Calculated properties

Within r2SCAN+rVV10, a neutral As atom on C's site in H-terminated diamond(111) (cell cross-section 0.88 nm² parallel to the surface) (remark: a carrier lies partly on the slab's underside; its electronic state is in doubt) is found to have a mean As–host bond length d_avg at a site in the second atomic layer of 1.81 Å, an average As–host bond length for As in the third atomic layer of 1.78 Å, an average bond length between As and its host neighbors in the fourth atomic layer of 1.76 Å and a mean length of the As atom's bonds to the host (in the eighth atomic layer) of 1.76 Å.